Crystal & Symmetry & Method & Volume per atom [Å3/atom] \\
\hline
Sn3GeSi8 & Cm & PBEsol & 25.1 \\
AgTiZn2 & Fm-3m, #225 & r2SCAN & 15.2 \\